DFT results

With r2SCAN+rVV10 on r2SCAN geometries, we obtain for the recoil ejection of H from the surface of initially bare W(110), then modified (added H: 10.6 per nm²) (kick along the outward normal to the H atom, which has 3 H-W bonds to the surface and is outermost, 0.85 nm² cell at 0 K) (remark: the same calculation in r2SCAN missed its lab check on differences between elements' cohesive energies) a frozen-atom removal energy (to take neutral H far away with every atom frozen) of 3.28 eV.